{"formula": "Cl:Si0.5Ge0.5(100)-(2×1) with both atoms of every dimer singly Cl-terminated", "case": "surface Cl atom (bonded to Hf of the adsorbate; level with the adsorbate-free surface's top heavy atom) beside reacted Hf(NMe2)4 (turned into C8H24ClHfN4 (with Cl from the slab, on Si)), at a coverage of 0.82/nm²", "xc": "HSE06 ΔSCF on r²SCAN+rVV10 geometries", "remark": "its lab check passed, but had no case like this; one random arrangement of the alloy; other products may be lower", "Cl 2p3/2 BE (vs. E_vac of the adsorbate-free surface, one-point calibration to experiment) [eV]": 203.47}
{"formula": "beta-silicon carbide", "case": "vanadium on the Si site, most stable geometry for each charge state", "xc": "DFT (r2SCAN)", "remark": "not checked against measurements", "one third of the trace of the isotropic elastic dipole tensor, Tr(P)/3, in the +1 charge state with the Fermi energy at the valence-band edge (positive if the defect expands the lattice) [eV]": 3.0}
{"formula": "an extra K atom in amorphous SnO2", "case": "charge +1, mean over cells", "xc": "HSE06 on r²SCAN geometries", "remark": "not checked against measurements; a learned potential made the glass", "activation barrier for moving 10 Å from the ground-state site [eV]": 3.72}
{"formula": "cubic Al3 In1 P4", "sg": "P-43m", "case": "Sc on the In site (ScIn), ordered alloy, at the chemical-potential limit that minimizes the defect formation energy, μ_Sc = -2.64 eV and μ_In = 0 eV referenced to the elements", "xc": "r²SCAN with HSE06 band edges", "remark": "not checked against measurements", "formation energy in the 0 charge state with the Fermi level at the valence band maximum [eV]": 1.52, "formation energy in the -1 charge state with the Fermi level at the valence band maximum [eV]": 4.23, "defect formation enthalpy with the Fermi energy at midgap [eV]": 1.52}
{"formula": "pristine Pd(111)", "case": "N atom (in F2N; bonded to 2 F, and to Pd of the surface) of reacted NF3 (split into F2N (on Pd) and F (on Pd)), at a coverage of 0.95/nm²", "xc": "r²SCAN ΔSCF on r²SCAN+rVV10 geometries", "remark": "not checked against measurements; other products may be lower", "N 1s BE shift from N with 3 bonded F neighbors in NF3 vapor (WF of the adsorbate-free surface added) [eV]": -8.23, "nitrogen 1s chemical shift (initial-state part, relative to nitrogen bonded to 3 F in NF3 vapour, after adding the work function of the surface without adsorbates) [eV]": -2.88, "final-state (FS) term of the N 1s CLS (ref. N bound to 3 F in NF3 gas, adsorbate-free surface WF added) [eV]": -5.35}
{"formula": "Rh(CO)(ads) → Rh(ads) + CO(ads) on Rh(100)", "xc": "harmonic transition-state theory on RPBE//rev-vdW-DF2", "log10 of the forward rate constant in s⁻¹ at 200 °C": 11.7, "log10 of the forward rate constant in s⁻¹ at 300 °C": 11.9, "log10 of the forward rate constant in s⁻¹ at 400 °C": 12.1, "log10 of the backward rate constant in site⁻¹ s⁻¹ at 300 °C and unit coverages": 10.0}
{"formula": "non-crystalline In2O3", "case": "O atom (bonded to 4 In at 2.12 to 2.24 Å), melt-quench model no. 6, without defects", "xc": "r²SCAN with semicore states", "remark": "such values missed their lab check; a learned potential made the glass; the sign means little, as η is near 1", "nuclear quadrupole coupling constant C_Q of ¹⁷O [MHz]": 2.34}
{"formula": "gas-phase complex formed between HfF4 and CH3C(O)OH before protolysis releases HF and leaves Hf(CH3C(O)O)F3", "case": "singlet state", "xc": "PW6B95-D3(BJ)//ωB97X-D3(BJ)", "remark": "not checked against measurements", "ΔH_298 with respect to the isolated reactants [kJ/mol]": -102.2}
{"formula": "amorphous In-Zn-O with In:Zn = 1:5", "case": "O atom (neighbours Zn at 1.94 Å (which has 4 O), Zn at 1.95 Å (4 O), Zn at 2.09 Å (5 O), In at 2.15 Å (5 O)), melt-quench model no. 4, without defects", "xc": "r²SCAN ΔSCF", "remark": "not checked against measurements; a learned potential made the glass", "O 1s core-level shift (CLS) from the mean O binding energy in the pristine film [eV]": -0.14}
{"formula": "gaseous SiF3(OH)", "case": "name: trifluoro(hydroxy)silane", "xc": "binary-encounter-Bethe (BEB) theory on G0W0 levels//ωB97X-D3(BJ)", "remark": "this method missed its lab check", "maximum total electron-impact ionization cross section [Å²]": 7.33}
{"formula": "HCO on Ru(10-15) at an initial Cp coverage of 1.8 nm⁻²", "case": "1.69 nm² surface supercell", "xc": "rev-vdW-DF2", "q_Bader(ads) [e]": -0.84, "ΔWF on adsorption [eV]": 0.02, "ω_max of the adsorbate (harmonic) [cm⁻¹]": 1832}
{"formula": "bare Ir(111)", "case": "band of the rock of CH3 bonded to Si (the highest in wavenumber of 3 such; 3 modes per cell) at the reacting site before the step SiMe3* → SiMe2* + Me* (earlier: SiMe3(NMe2) dissociates at its bond to NMe2), 1.0 nm² cell", "xc": "r²SCAN+rVV10", "remark": "not checked against measurements", "infrared band strength per cell for out-of-plane polarisation [km/mol]": 48}
{"formula": "the reaction SiH3CH3* → SiH2CH3* + H* on Si-terminated CoSi2(111) precovered with 5.4 CH3 per nm²", "case": "1.12 nm² cell", "xc": "rev-vdW-DF2", "remark": "not checked against measurements; the surface itself rearranges", "ΔE of reaction with adsorbates at infinite separation [eV]": -0.93}
{"formula": "gas-phase ligand-exchange reaction RuH2F3 + SiH4 → RuH3F2 + SiH3F", "xc": "ωB97X-D3(BJ)", "new Ru–H bond length in the first product [Å]": 1.57, "Mayer bond index for the Ru-H bond formed in the first product": 0.68, "Hirshfeld stockholder charge on the first product's ruthenium atom [e]": 0.59, "newly formed Si–F bond distance in product 2 [Å]": 1.61, "Mayer bond order between the newly bonded Si and F atoms in the second product": 1.06, "q(Si) (Hirshfeld, second product) [e]": 0.43}
{"formula": "amorphous In-Ga-Zn oxide (In:Ga:Zn = 10:1:1)", "case": "In atom (bonded to 5 O; to 6 O without the defect; 2.57 Å from the defect) at an O vacancy (charge 0; the missing O was bonded to 4 In; nearest metals In at 1.5 Å, In at 1.9 Å, In at 2.4 Å, In at 2.6 Å and In at 3.7 Å)", "xc": "DFT (r2SCAN)", "remark": "such values missed their lab check, which had only other elements; a learned potential made the glass; includes a lasting rearrangement of the glass", "¹¹⁵In NQCC (C_Q) [MHz]": -300, "EFG asymmetry parameter η": 0.63}
{"formula": "HfO2(001) (monoclinic, hydroxylated, 7.6 bridging OH/nm²)", "case": "band of the antisymmetric Hf-O stretch of OH bonded to two Hf (mixed with the antisymmetric Hf-O stretch of O bonded to two Hf and Mo; 2 modes per cell) at the reacting site before the step O-H* + O-MoO2Cl* → (O)2MoO2* + HCl (earlier: MoO2Cl2 binds at O-H and loses Cl as HCl), 1.1 nm² supercell", "xc": "rev-vdW-DF2", "remark": "not checked against measurements; less sure, as it couples to atoms that were held", "infrared band strength per cell for out-of-plane polarisation [km/mol]": 5.9}
{"formula": "[Zr(C3H6NO3)(OH)3(H2O)2] (solvent: water)", "case": "capped octahedral, singlet, ligand bound by 1 amine N and 1 carboxyl O, protonated at alcohol O; ligand, in any protonation state: L-serinate", "xc": "B3LYP-D4/C-PCM with 12 explicit outer waters", "average Zr–O(carboxyl) bond length [Å]": 2.197, "avg. d(Zr–N_amine) [Å]": 2.399, "average Zr–O(hydroxide) bond length [Å]": 2.059, "d_avg(Zr–OH₂) [Å]": 2.350, "hydrogen-bond number NHB (donor: solute, acceptor: outer waters)": 7, "number of H-bonds accepted by the solute from the outer waters": 6}
{"formula": "bare Mo(110) surface", "case": "band of the rock of CH3 bonded to O (2 modes per cell) at the reacting site before the step OMe* → H2C=O* + H* (earlier: OMe is adsorbed alone), 1.1 nm² supercell", "xc": "rev-vdW-DF2", "remark": "such values missed their lab check in r2SCAN+rVV10", "ω_harm (intensity-weighted mean) [cm⁻¹]": 1126}
{"formula": "O vacancy with added 2 F near the interface of nitrided SiO2 on the polar faces of 4H-SiC", "case": "d = 0.9 Å into nitrided a-SiO2, interface 1 (4H-SiC Si face, (0001))", "xc": "HISS", "remark": "one site in one model; not checked against measurements", "Eb relative to 2 free F atoms (positive if bound), at fixed charge q = 0 [eV]": 11.13, "binding energy (positive if bound) relative to 2 free F atoms (Fermi level at the VBM of 4H-SiC) [eV]": 9.98, "binding energy (positive if bound) relative to 2 free F atoms (Fermi level at mid-gap of 4H-SiC) [eV]": 11.13, "binding energy (positive if bound) relative to 2 free F atoms (Fermi level at the CBM of 4H-SiC) [eV]": 11.13}
{"formula": "hexagonal lanthanum oxide", "case": "complex of Al on the La site and Si on the La site (AlLa–SiLa), defect charge of -1", "xc": "DFT (r2SCAN)", "QTAIM charge of a single O atom 3.7 Å away from the defect centre [e]": -1.41, "average partial charge from Bader analysis of 2 oxygen atoms 4.1 Å away from the defect center [e]": -1.55, "QTAIM charge of a single O atom 4.2 Å away from the defect centre [e]": -1.40, "QTAIM charge of a single La atom 4.3 Å away from the defect centre [e]": 2.09, "average partial charge from Bader analysis of 2 lanthanum atoms 4.9 Å away from the defect center [e]": 2.07, "QTAIM charge of a single O atom 5.1 Å away from the defect centre [e]": -1.41}
{"formula": "YF3(010)", "case": "reaction Y* + 3 F* + 2 HBr(g) → Y vacancy + YFBr2(g) + 2 HF(g) at a top Y atom (originally bonded to 8 F), 1.66 nm² cell", "xc": "HSE06-D3(BJ)//r²SCAN+rVV10", "remark": "r2SCAN+rVV10 missed its lab check on which materials etch", "energy change of the overall reaction per etched atom [eV]": 5.77}
{"formula": "SiH3CH3_ad → CH3_ad + SiH3_ad on I-precovered NbSi2(10-12) (Si-term., 5.2 I_ad/nm²)", "case": "1.53 nm² surface supercell", "xc": "harmonic transition-state theory on r²SCAN+rVV10//rev-vdW-DF2", "remark": "the same calculation in rev-vdW-DF2 missed its lab check on clean surfaces' barriers; the surface itself rearranges; an adsorbed state may be short-lived; the layer rearranges into a higher form than its reference, and a lower one may exist; a lower path, on which other bonds change too, may exist", "log10 of the forward rate constant in s⁻¹ at 200 °C": -10.0, "log10 of the forward rate constant in s⁻¹ at 300 °C": -6.5, "log10 of the forward rate constant in s⁻¹ at 400 °C": -4.1}
{"formula": "gas-phase reaction AlMe2(tBu) → AlHMe2 + Me2C=CH2", "xc": "PBE0-D3(BJ)", "remark": "the same calculation in ωB97M-V missed its lab check", "entropy of activation at 298 K and 1 bar (one step) [J/(mol K)]": -25}
{"formula": "nitrogen dangling bond with three Ga neighbours plus an added H atom, near the interface of a HfO2 on GaN(0001) stack", "case": "1.2 Å from the HfO2/N-face GaN(000-1) interface (interface 2), on the GaN side", "xc": "hybrid DFT (HSE06)", "remark": "one site in one model; a lower structure may be missing; not checked against measurements", "Eb (>0 bound) vs. interstitial H at 5.1 Å in GaN, EF = E_VBM(GaN) [eV]": 1.14, "dissociation energy to interstitial H 5.1 Å inside the GaN, Fermi level at the middle of the GaN band gap [eV]": 1.86, "binding energy of H (positive for bound) referenced to the H interstitial 5.1 Å deep in GaN, EF at the conduction-band minimum of GaN [eV]": 1.52}